Simulation summary

formula & case & functional & remark & result \\
\hline
α-cristobalite SiO2(101) terminated by 4.9 non-geminal single silanol groups per nm² & reaction O-Mn(EtCp)* + H2O + H2O → O-Mn(OH)* + EtCpH + H2O (co-reactant's ligand exchange; following O-H* + Mn(EtCp)2 → O-Mn(EtCp)* + EtCpH; the grafted Mn is bonded to one O and one OH of the surface), 1.63 nm² slab cell & ωB97M-V//r²SCAN+rVV10 & not checked against measurements & joint adsorption energy of the two molecules in the pre-reaction state, bound if negative -1.68 eV; overall reaction energy, from separated reactants to separated products 0.31 eV; product-complex energy relative to the separated reactants (products adsorbed, not yet desorbed) -1.47 eV; energy change on desorption of both gaseous reaction products 1.78 eV \\
fluorinated bixbyite In2O3(111), with 3.4 bridging F per nm² & etch step *InF2 + *O + HF(g) + H2O(g) → *InF2-F + *O-H + H2O(g) (HF splitting its H-F bond over InF2 and O, with H2O as the proton's relay), 1.78 nm² cell & r²SCAN+rVV10 & not checked against measurements & pre-reaction coadsorption energy of the two molecules (negative values indicate binding) -1.76 eV; energy of the separated products relative to the separated reactants -1.12 eV; adsorbed product complex energy with respect to the isolated reactants -1.75 eV; E_des of the gaseous product 0.63 eV \\
Ge(111), with one H on each top Ge atom & etch step (*Ge)SiHF2 + HF(g) + H2O(g) → *GeH + H2O(g) + SiHF3(g) (HF breaking the last Si-Ge back bond, with H2O as the proton's relay), 1.25 nm² cell & rev-vdW-DF2//r²SCAN+rVV10 & not checked against measurements & pre-reaction coadsorption energy of the two molecules (negative values indicate binding) -0.74 eV \\
(0001) face of β-Si3N4 bearing 6.0 NH2 and 6.0 NH per 100 Å² & reaction N-Zr(C5H5)(NMe2)2* + NH3 + NH3 → N-Zr(C5H5)(NH2)(NMe2)* + HNMe2 + NH3 (co-reactant's ligand exchange; following N-H* + ZrCp(NMe2)3 → N-Zr(C5H5)(NMe2)2* + HNMe2; the grafted Zr is bonded to one NH of the surface), periodic cell with a 1.50 nm² cross section & r²SCAN+rVV10 & not checked against measurements & joint adsorption energy of both molecules before reaction, negative if bound -0.71 eV; energy of the separated products relative to the separated reactants 0.24 eV; E(separated products) − E(separated reactants) at the best site found -0.04 eV; reaction energy ΔE from non-interacting reactants to adsorbed products, desorption not included -0.42 eV; energy of desorption of both gaseous products 0.66 eV \\